Within r2SCAN+rVV10 with HSE06 band edges, the point defect P_Sb in GaAlSb2 [P-4m2, No. 115] (atomically ordered alloy) is found to have an only stable charge state q of 0.00 e.

The point defect Rh_Zr in m-zirconia (charge +2, spin 3/2, about C1 symmetry, nucleus: O with 1 Rh at 1.91 Å and 2 Zr at 2.11 to 2.19 Å, 1.91 Å from the atom with the most spin, mean of 2 alike) was studied in r2SCAN on HSE06 geometries (remark: a lower, rearranged state exists; in a test radical the isotropic part was over 25% off the all-electron value), where its ¹⁷O isotropic hyperfine coupling constant equals -5.73 MHz and its anisotropic part b of the ¹⁷O hyperfine interaction (A∥ = a_iso + 2b) equals -6.73 MHz.

An O atom (bonded to 1 In and 2 Ga; to 1 In, 2 Ga and 1 Zn without the defect; 2.75 Å from the defect) at an O vacancy holding one H (charge -1; as H on metal; the missing O was bonded to 1 In, 1 Ga and 1 Zn; nearest metals Zn at 1.7 Å, In at 1.9 Å, Ga at 2.3 Å, Ga at 2.6 Å and Ga at 3.1 Å) in InGaZnO4 in the amorphous phase was studied in DFT (r2SCAN) (remark: not checked against measurements; a learned potential made the glass; it may ionize in a larger cell; metals trap two of the electrons, and in HSE06 such forms are almost never as stable as charge +1; without the cell's charged background, about 0.2 eV higher per unit of positive charge; with the core hole its sign may differ), where its initial-state O 1s core-level shift (CLS) from the mean O binding energy in the defect-free film equals 0.08 eV and its ΔE_B(O 1s, initial state) with respect to the same site in the defect-free cell equals -0.06 eV.

Within RPBE, a single Cl atom adsorbed on Ru(10-10) (remark: the same calculation in r2SCAN+rVV10 missed its lab check on barriers; the slab's magnetism may be an artefact) is found to have a hopping diffusion barrier E_hop along the lowest-barrier direction of 0.501 eV.

A surface O atom (bonded to H and 2 Mg, and to Si of the adsorbate; donating an H bond to Cl; 0.3 Å above the adsorbate-free surface's top heavy atom; one of 2 alike) beside reacted SiH2Cl2 (split into SiH2 (on O) and 2 × Cl (with no bond to the surface)) on (111) facet of MgO, hydroxylated to 13.1 bridging OH per nm² (areal coverage of 1.09 per square nanometer) was studied in r2SCAN on r2SCAN+rVV10 geometries (remark: other products may be lower), where its net Bader charge of the oxygen atom in the ground state equals -1.56 e and its atoms-in-molecules (AIM) charge on O with the core vacancy present and its charge counted equals -0.92 e.

Within LAK on r2SCAN geometries, an O atom (bonded to 1 In and 2 Ga; 2.99 Å from the defect) at an O vacancy (charge 0; the missing O was bonded to 1 In and 2 Ga; nearest metals Ga at 1.5 Å, In at 1.9 Å, Ga at 2.4 Å, Ga at 3.3 Å and Ga at 3.7 Å) in amorphous mixed oxide of indium, gallium and zinc in the atomic proportions 2:3:1 (remark: such values missed their lab check; a learned potential made the glass) is found to have a ¹⁷O quadrupole coupling constant (C_Q) of 2.71 MHz.

Ge_La-Ge_La in hexagonal lanthanum oxide (charge state -2, at the O site coordinated by 4 La at 2.37–2.45 Å) was studied in DFT (r2SCAN) (remark: such values missed their lab check, which had only other elements), where its initial-state La 3d BE shift vs. pristine bulk (one atom, 6.5 Å from defect center) equals -0.41 eV.

Within DFT (r2SCAN), Mn on Ga's site next to P on N's site in wurtzite GaN [P63mc] (in its lowest form at each charge) (remark: not checked against measurements) is found to have a lowest principal value of the force dipole tensor at defect charge q = 0 (positive when it dilates the crystal) of 10.0 eV, a second-largest principal component of the elastic dipole tensor for charge state 0 (positive if the defect expands the lattice) of 20.9 eV and a maximum eigenvalue of the elastic dipole tensor P_ij for q = 0 (positive = expansive) of 20.9 eV.

Within r2SCAN ΔSCF on HSE06 geometries, an O atom (bonded to 1 H at 1.01 Å, 1 Si at 1.65 Å and 1 Hf at 2.24 Å; bonded to the added H; 0.2 Å into the amorphous HfO2 from the interface) at interstitial H (charge +1; 0.1 Å into the amorphous SiO2 from the interface) in a stack of amorphous HfO2 film on amorphous SiO2 (remark: atoms' shifts narrowly missed their lab check; one small model of the interface) is found to have a ΔE_B(O 1s) relative to the same atom in the defect-free system of 2.50 eV.

Within harmonic transition-state theory on RPBE//rev-vdW-DF2, the reaction Zr(cyclo[C(CH2)CHCHCHCH])* → Zr* + cyclo[C(CH2)CHCHCHCH]* on Al-terminated D023-ZrAl3(110) (remark: a much lower path may exist) is found to have a log10 k_fwd (s⁻¹) at 200 °C of -15.2, a log10 k_fwd (s⁻¹) at 300 °C of -10.3, a log10 k_fwd (s⁻¹) at 400 °C of -6.9 and a log10 of the site-normalized backward rate constant in s⁻¹ at unit coverages, 300 °C of 6.4.

SiH2I2 adsorbed on bare In0.5Ga0.5As(110) (coverage 0.69 per nm², intact) was studied in ωB97M-V//r2SCAN+rVV10 (remark: the same calculation in r2SCAN+rVV10 missed its lab check; the alloy is an ordered stand-in; at best metastable, as a reacted form is lower in r2SCAN+rVV10), where its energy of adsorption, negative when adsorption is favorable equals -0.98 eV.

Within rev-vdW-DF2, the reaction Si3H8* → SiH3SiH2* + SiH3* on Si-terminated CoSi2(111) precovered with 0.7 iPr-dad per nm² (1.49 nm² cell, iPr-dad: 1,4-diisopropyl-1,4-diazabutadiene) (remark: not checked against measurements) is found to have a reaction energy with each species adsorbed separately of -1.53 eV.